## LiFeZr2O6 (Amm2)
PBEsol results
remark: not the ground state
formation enthalpy: -2.38 eV/atom

## Na$_{3}$Bi (Fm$\bar{3}$m, #225), at 2 GPa
PBE results
V/N: 26.3 Å³ per atom

## Al2SeS, sheet, +1% biaxial strain in its plane
PET-OMat-S (machine-learned potential) results
energy relative to the unstrained structure: 1.742 meV per atom
mean in-plane 2D stress (positive = tensile): 0.927 N/m

## SrFe2P4O14 (P-1), +3% biaxial strain in the (001) plane, other dimensions held
rSCAN results
remark: not the ground state
net spin moment: 0.48 μB/atom